Calculated properties

PET-OMAD-S+D3(BJ) (machine-learned potential) gives Al5As2Sb3 (space group I-4m2, tetragonal) (+2% biaxial strain in the (001) plane) a lattice thermal conductivity at 300 K, averaged over x, y and z of 24.74 W/m-K, a phonon thermal conductivity perpendicular to the c-axis at 300 K of 28.45 W/m-K and a directionally averaged lattice thermal conductivity at 300 K without isotope scattering of 25.05 W/m-K.

PET-OMat-S (machine-learned potential) predicts that full-Heusler TaFe2Al (space group Fm-3m) (+1.6% biaxial strain in the (110) plane) has a lattice thermal conductivity at 300 K, averaged over x, y and z of 23.49 W/m-K and a directionally averaged lattice thermal conductivity at 300 K without isotope scattering of 23.77 W/m-K.

PET-MAD-S 1.6+D3(BJ) (machine-learned potential) gives delafossite AlAgO2 (space group R-3m, rhombohedral) (+1.6% biaxial strain in the (0001) plane) a lattice thermal conductivity at 300 K, averaged over x, y and z of 37.93 W/m-K, a phonon thermal conductivity perpendicular to the c-axis at 300 K of 37.21 W/m-K, a lattice thermal conductivity in the c direction at 300 K of 39.35 W/m-K and a directionally averaged lattice thermal conductivity at 300 K without isotope scattering of 38.34 W/m-K.

PET-OMat-S (machine-learned potential) predicts that InO (space group Immm, orthorhombic) has a lattice thermal conductivity at 300 K, averaged over x, y and z of 16.80 W/m-K and a directionally averaged lattice thermal conductivity at 300 K without isotope scattering of 16.82 W/m-K.